[r2SCAN+D3(BJ)] BiIn2SbTe6 (#6), +3% (001) biaxial strain: wavenumber of the lowest-lying optical phonon at the Brillouin zone centre (negative if imaginary) = 18.29 1/cm